DFT results

Rb2BaSn2Te4 in C2/m, on the lattice of Cs2BaSn2Te4 by DFT-LDA -> calculated band gap E<sub>g</sub> 0.57 eV
Ba<sub>2</sub>WMoO<sub>8</sub> in I-4 by hybrid DFT (HSE06) -> calculated band gap E<sub>g</sub> 5.85 eV
HfS2 in R-3m by evGW0@PBEsol (remark: doubtful: the step to a band edge, which was taken from another method's bands, may not hold here) -> calculated band gap E<sub>g</sub> 2.01 eV; vs expt.: HfS2 (hexagonal): band gap 2.0 eV (indirect)
CuHg2GaTe4 in I-4 by r²SCAN+rVV10 -> calculated band gap E<sub>g</sub> 0.00 eV